Computed values

Compound  Space group  System  measured  Theory  Remark  Result
tetragonal CaAuBi$_{2}$  I4/mmm, #139  -  -  PET-OMAD-S (machine-learned potential)  -  lowest optical phonon frequency at Γ (imaginary shown as negative) 27.05 1/cm
Ti2V2C3  C2/m  (010) surface, 7.5 Å film  -  r²SCAN  doubtful: it includes the strain energy of another functional's geometry  E$_{surf}$ 3.52 J m⁻²
CuAu-ordered CuInS$_{2}$  P$\bar{4}$m2, #115  -  CuInS2 (I-42d): band gap 1.53 eV (bulk)  r²SCAN  -  computed bandgap 0.35 eV
orthorhombic ordered CdS$_{0.5}$Te$_{0.5}$  Pmc2$_{1}$, #26  (010) face, film thickness 22.5 Å  -  r2SCAN+D3(BJ)  -  IP 5.42 eV
rhombohedral Cd$_{4}$Zn$_{3}$S$_{4}$Se$_{3}$  R3m, #160  neutral missing Cd atom (site 1 of 4), 42-atom host supercell, chemical potentials taken from the elemental phases  -  PET-OMat-S (machine-learned potential)  -  E$_{f}$ 3.39 eV
tetragonal MgSc$_{3}$Pd$_{2}$  P4/mmm, #123  -  -  MACE-MPA-0 (machine-learned potential)  -  formation energy -0.61 eV per atom
monoclinic In$_{3}$GaS$_{4}$Te$_{2}$  Cm, #8  neutral S self-interstitial, 30-atom host supercell, chemical potentials taken from the elemental phases  -  PET-MAD-S 1.6 (machine-learned potential)  -  E$_{f}$ 0.18 eV
MgZrCo  Cmcm  (110) surface, 12.4 Å film  -  vdW-DF-cx  -  work function φ 2.25 eV